DFT results

At the GW (G0W0@r2SCAN) level, the (100) orthorhombic InAl2As3 surface (Pmn21) (4.1 Å thick) shows a calculated smallest direct gap of 3.438 eV.
According to rev-vdW-DF2, a sheet of TiS3 has an ionization potential of 5.51 eV.
At the EAM (force field) level, the (100) surface of Ni3Cu (Imm2) (4.9 Å film) shows a surface energy of 3.15 J/m².
At the LDA level, the (110) tetragonal MoFe2Pt3 surface (P4/mmm) (7.6 Å thick) shows a net moment of 1.09 μB per atom.
According to TM, an arsenic atom occupying a bismuth lattice site (next to 8 Bi and 4 Ca) in tetragonal CaLaBi6 (P4/mmm) (site fraction 1/24) has a density of states within about 0.4 eV of the Fermi level of 0.555 states/eV per atom.
According to r²SCAN, monoclinic Ba2SrPt7B2 (C2/m) has a density of states within about 0.4 eV of the Fermi level of 0.233 states/eV per atom.
At the HSE12s level, a scandium atom occupying a hafnium lattice site (8-fold site) in tetragonal Hf3GeO8 (I-42m) (site fraction 1/12) shows a calculated widest gap near the Fermi level of 6.344 eV, a calculated gap between filled and empty levels of 0.000 eV, a net spin moment of the cell of 1 μB and a largest spin moment on one atom of 0.134 μB.
According to r2SCAN+D3(BJ)-ATM, the (11-20) rhombohedral Ti3AgS6 surface (R-3) (8.8 Å thick) has a density of states within about 0.2 eV of the Fermi level of 0.394 states/eV per atom.
According to HISS, a neutral vacant gallium site in cubic V6RhGa (Pm-3) (32-atom host supercell) has a density of states within about 0.4 eV of the Fermi level of 0.706 states/eV per atom.
According to r²SCAN, monoclinic RhRu6 (C2/m) has a lattice constant a of 4.637 Å, a lattice constant b of 2.675 Å, a lattice constant c of 15.40 Å, a density of 12.40 g/cm³, a mean distance to the nearest neighbour of 2.660 Å and a mean distance from Rh to its 12 nearest neighbours of 2.690 Å.
According to PBEsol, the (101) surface of HfO2 (P42/nmc) (11.7 Å film) has an electron affinity of 2.62 eV. As measured, HfO2 (phase not stated) has an electron affinity of 2.5 eV.
According to PBEsol+D3(BJ), a neutral vacant aluminum site (site 1 of 4) in monoclinic ordered In0.375Ga0.125Al0.5As (Pm) (32-atom host supercell) has a largest spin moment on one atom of 0.183 μB.
According to r²SCAN, an antimony atom occupying a calcium lattice site in CaO (site fraction 1/16) has a substitution energy of 7.56 eV.
At the LAK level, orthorhombic La6HfSc2 (Immm) (remark: doubtful: it includes the strain energy of another functional's geometry) shows an energy of formation of 0.17 eV per atom.
According to HSE06, Au substituting for Ge in GeAs2Te4 (R-3m) (1 in 4) has a calculated widest gap near the Fermi level of 0.316 eV and a calculated gap between filled and empty levels of 0.000 eV.
At the HSE06 level, Ge substituting for N in Ag3NO3Se (R3c) (1 in 4) (remark: doubtful: it includes the strain energy of another functional's geometry) shows a substitution energy of 0.20 eV.
According to r²SCAN, a neutral vacant nitrogen site (next to 3 Nb and 3 Zr) in hexagonal ordered Hf0.5Zr0.5NbN2 (P-6m2) (32-atom host supercell) has a mean outward shift of the defect site's first shell of neighbours of 0.011 Å and a largest shift of a host atom of 0.046 Å.
According to PBEsol, hexagonal Mn2ZnC (P63/mmc) has a lattice constant a of 2.811 Å and a lattice constant c of 12.46 Å.
According to HSE12s, a neutral vacant nickel site (site 3 of 3) in orthorhombic IrCo6Ni5 (Cmmm) (36-atom host supercell) (remark: doubtful: the cells may be in different spin or electronic states, so their differences needn't come from the stated change) has a density of states within about 0.4 eV of the Fermi level of 0.235 states/eV per atom, a spin polarisation near the Fermi level of -18.93 %, a net spin moment of the cell of 54.9 μB and a largest spin moment on one atom of 2.447 μB.
At the TM level, rhombohedral IrCo2Al4 (R-3m) shows a density of states within about 0.2 eV of the Fermi level of 0.615 states/eV per atom.
According to PBEsol, a manganese atom occupying a hafnium lattice site in CdI2-type HfS2 (site fraction 1/9) (remark: doubtful: it includes the strain energy of another functional's geometry) has a substitution energy of 3.58 eV.
According to r²SCAN, the (110) L21 NbCo2Al surface (8.3 Å thick) (remark: doubtful: it includes the strain energy of another functional's geometry) has a surface energy of 2.66 J/m².
At the PBEsol level, a neutral Ga vacancy (site 5 of 5) in Ga5AlN6 (Pm) (24-atom cell, from the pure elements) (remark: doubtful) shows a defect formation energy of 7.33 eV.
At the BEEF-vdW level, a neutral vacant lanthanum site in rhombohedral CaLaPTe (R3m) (28-atom host supercell) (remark: doubtful: the moment doesn't fit the electron count, so bands are partly filled on this k-mesh) shows a net spin moment of the cell of 2.251 μB and a largest spin moment on one atom of 0.218 μB.
According to r²SCAN, neutral antisite gallium on the phosphorus sublattice (site 4 of 5) in monoclinic ordered GaP0.625Sb0.375 (Pm) (32-atom cell, chemical potentials of the pure elements) (remark: doubtful) has a defect formation energy of 1.98 eV.
According to PBEsol, mu-W6Fe7 (remark: doubtful) has a net moment of 0.29 μB per atom.
According to rMS-RPBEl, In2Ga4SeS5 (Cm) (remark: doubtful: it includes the strain energy of another functional's geometry) has an energy of formation of -0.50 eV per atom.
At the r2SCAN+rVV10 level, a hydrogen atom occupying an oxygen lattice site (site 4 of 4) in triclinic NaFeSO4F (P-1) (site fraction 1/16) shows a substitution energy of 4.20 eV.
At the BEEF-vdW level, monoclinic NaScAs2O7 (C2) (remark: doubtful: it includes the strain energy of another functional's geometry) shows an energy of formation of -1.95 eV per atom.
According to HSE06, the (100) tetragonal ScAsTe surface (P4/nmm) (9.7 Å thick) has a work function of 4.83 eV.
According to PBEsol, the (001) surface of BaSr2Pd (Cmcm) (15.5 Å film) has a calculated band gap of 0.00 eV.
At the r2SCAN+rVV10 level, monoclinic ordered SnSe0.5S0.5Te (Pm) shows a calculated band gap of 0.00 eV.